{"formula": "rhombohedral antimony selenide", "case": "isolated sheet, 2 ML", "measured": "Sb2Se3 (Pnma): electron affinity = 4.15 eV", "xc": "HSE06", "remark": "doubtful: the step to a band edge, which was taken from another method's bands, may not hold here", "electron affinity (EA) [eV]": 4.84}
{"formula": "ScZnInO4", "sg": "R3m", "case": "(11-20) surface, 3.4 Å film", "xc": "PBE", "electron affinity (EA) [eV]": 3.20}
{"formula": "rhombohedral GaAlSb2(11-20) surface", "sg": "R3m", "case": "slab thickness = 8.7 Å", "xc": "PBE+D3(BJ)", "electron affinity (EA) [eV]": 4.05}
{"formula": "trigonal copper(I) iodide", "sg": "P3m1", "case": "isolated sheet, 2 ML", "measured": "CuI (F-43m): electron affinity = 2.1 eV", "xc": "PBE+D3(BJ)", "electron affinity (EA) [eV]": 2.81}
{"formula": "trigonal Ga2AlSb3(11-20) surface", "sg": "P3m1", "case": "slab thickness = 8.8 Å", "xc": "HSE06@PBE", "electron affinity (EA) [eV]": 3.73}
{"formula": "rhombohedral InGaS2", "sg": "R3m", "case": "isolated sheet, 3 ML", "xc": "PBE+D3(BJ)", "remark": "doubtful", "electron affinity (EA) [eV]": 5.22}
{"formula": "HfO2", "sg": "P42/nmc", "case": "(100) surface, 8.9 Å film", "measured": "HfO2 (phase not stated): electron affinity = 2.5 eV", "xc": "r2SCAN", "electron affinity (EA) [eV]": 1.58}
{"formula": "PbCl2-type thorium disulfide(001) surface", "case": "slab thickness = 12.8 Å", "xc": "PBEsol", "electron affinity (EA) [eV]": 3.68}
{"formula": "rhombohedral ReAg2Cl6", "sg": "R-3", "case": "isolated sheet, 2 ML", "xc": "rev-vdW-DF2", "electron affinity (EA) [eV]": 5.68}
{"formula": "monoclinic BiSbTe3", "sg": "P2/m", "case": "isolated sheet, thickness 1 layer", "xc": "optB88-vdW", "electron affinity (EA) [eV]": 4.31}
{"formula": "trigonal GeSiC(11-20) surface", "sg": "P3m1", "case": "slab thickness = 10.0 Å", "xc": "PBEsol", "electron affinity (EA) [eV]": 4.46}
{"formula": "diamond (carbon)", "case": "(111)-oriented surface, 4.1 Å film with H-terminated surfaces", "xc": "PBE", "electron affinity (EA) [eV]": 1.06}
{"formula": "clausthalite (lead selenide)", "case": "(110)-oriented surface, slab thickness = 11.0 Å", "measured": "PbSe (Fm-3m): electron affinity = 4.2 eV", "xc": "PBE", "electron affinity (EA) [eV]": 4.33}
{"formula": "ScBiSb2Te6", "case": "neutral Te vacancy (site 2 of 6) in a sheet, calculated in a cell of 20 atoms", "xc": "LDA", "remark": "doubtful", "electron affinity (EA) [eV]": 4.77}
{"formula": "tetragonal strontium carbide(110) surface", "case": "slab thickness = 8.7 Å", "xc": "HSE06@PBE", "electron affinity (EA) [eV]": 2.46}
{"formula": "trigonal SnGe2SeTe2(11-20) surface", "sg": "P3m1", "case": "slab thickness = 6.2 Å", "xc": "LDA", "electron affinity (EA) [eV]": 4.48}
{"formula": "orthorhombic SnSiO4(010) surface", "sg": "Cmmm", "case": "slab thickness = 9.6 Å", "xc": "PBE0@PBE", "electron affinity (EA) [eV]": 4.61}
{"formula": "Mo2S3Te", "case": "isolated sheet", "xc": "HSE06", "electron affinity (EA) [eV]": 3.88}
{"formula": "trigonal WSSe", "sg": "P-3m1", "case": "isolated sheet, thickness 1 layer", "xc": "HSE06@PBE", "remark": "doubtful", "electron affinity (EA) [eV]": 3.64}
{"formula": "monoclinic Al2InGa3Sb6(010) surface", "sg": "Cm", "case": "slab thickness = 19.7 Å", "xc": "PBEsol", "electron affinity (EA) [eV]": 4.11}
{"formula": "orthorhombic lanthanum orthoantimonate(010) surface", "sg": "Pbcn", "case": "slab thickness = 12.9 Å", "xc": "r²SCAN+D3(BJ)", "electron affinity (EA) [eV]": 1.96}
{"formula": "rhombohedral ScInN2(10-10) surface", "sg": "R-3m", "case": "slab thickness = 3.8 Å", "xc": "PBEsol", "electron affinity (EA) [eV]": 4.00}
{"formula": "monoclinic InGaPAs(010) surface", "sg": "Cm", "case": "slab thickness = 6.1 Å", "xc": "PBEsol", "electron affinity (EA) [eV]": 4.78}
{"formula": "tetragonal BaTeS2(100) surface", "sg": "P-421m", "case": "slab thickness = 14.4 Å", "xc": "HSE06@PBE", "electron affinity (EA) [eV]": 3.74}
{"formula": "cinnabar (HgS)", "sg": "P3221", "case": "(10-10) surface, 4.8 Å film", "xc": "HSE06", "remark": "doubtful: a label or description may not fit the structure that was computed", "electron affinity (EA) [eV]": 4.34}
{"formula": "monoclinic zirconium titanate(001) surface", "sg": "P2/c", "case": "slab thickness = 7.6 Å", "xc": "WC", "electron affinity (EA) [eV]": 3.47}
{"formula": "rhombohedral GaAlP2(11-20) surface", "sg": "R3m", "case": "slab thickness = 7.8 Å", "xc": "HSE06@PBE", "electron affinity (EA) [eV]": 3.95}
{"formula": "hexagonal boron arsenide", "sg": "P63/mmc", "case": "isolated sheet, 3 ML", "xc": "HSE06", "electron affinity (EA) [eV]": 4.89}
{"formula": "monoclinic Na2AgIn3S6(010) surface", "sg": "C2/m", "case": "slab thickness = 5.7 Å", "xc": "PBEsol", "electron affinity (EA) [eV]": 3.55}
{"formula": "monoclinic BiSbN2F2", "sg": "C2/c", "case": "isolated sheet, thickness 1 layer", "xc": "PBE+D3(BJ)", "electron affinity (EA) [eV]": 4.55}
{"formula": "trigonal InGaAlP3(11-20) surface", "sg": "P3m1", "case": "slab thickness = 4.0 Å", "xc": "LDA", "electron affinity (EA) [eV]": 3.83}
{"formula": "NaCl-type strontium sulfide(110) surface", "case": "slab thickness = 8.5 Å", "xc": "revPBE+D3(BJ)", "electron affinity (EA) [eV]": 1.70}